First-principles data

compound	space group	system	theory	remark	net magnetic moment [μB per atom]
Mn2Rh4NiPd	Cmmm	on the lattice of Ti2Rh4NiPd	r²SCAN	-	1.00
VPt7	Fm-3m	under an applied pressure of 2 GPa	r²SCAN	doubtful	0.21